An In atom (with a share of the trapped electrons; neighbours O at 2.07, 2.12 and 2.23 Å; nearest metal Ga at 2.67 Å; 1.41 Å from the defect) at an O vacancy (charge 0; the missing O was bonded to 1 In, 1 Ga and 1 Zn; nearest metals In at 1.4 Å, Ga at 1.4 Å, Zn at 2.6 Å, Zn at 3.4 Å and Zn at 3.5 Å) in InGaZnO₄ (amorphous, low density, 5.24 g/cm³) was studied in LAK on r²SCAN geometries (remark: such values missed their lab check, which had only other elements; a learned potential made the glass), where its quadrupole coupling C_Q of ¹¹⁵In equals 387 MHz and its field-gradient asymmetry η equals 0.88.

Within hybrid DFT (HSE06), the O-site N dopant in amorphous InGaZnO (In/Ga/Zn = 1/1/2) (at an O site originally bonded to Ga at 1.92 Å, Zn at 1.94 Å, Zn at 2.03 Å, In at 2.20 Å, Fermi level at the conduction band minimum, against ½N2 and ½O2) (remark: a learned potential made the glass; not checked against measurements, and a related check on crystals missed; a single hole may be bound too weakly; one site in one model) is found to have a formation energy (charge 0) of 4.95 eV.